First-principles data

the reaction Rh(EtCp)(cod)* → Rh(EtCp)* + cod* on Rh(111) precovered with 5.7 CO per nm² (1.57 nm² cell, cod: 1,5-cyclooctadiene) was studied in rev-vdW-DF2 (remark: the barrier may be too high, as the path starts above the reactants' lowest state; DFT didn't follow the whole path), where its Rh-C distance in the transition state (breaking bond) equals 2.25 Å, its magnitude of the transition state's imaginary frequency (rigid slab) equals 165 cm-1, its net Bader charge on the adsorbate in the transition state equals 0.75 e and its zero-point correction to the forward barrier equals -0.10 eV.